Simulation summary

mBEEF gives CsRbAg6Te2S2 (Cm) (remark: doubtful: it includes the strain energy of another functional's geometry) an energy of mixing from CsRbAg6Te4 and CsRbAg6S4 in the C2/m structure of 6.035 meV/atom.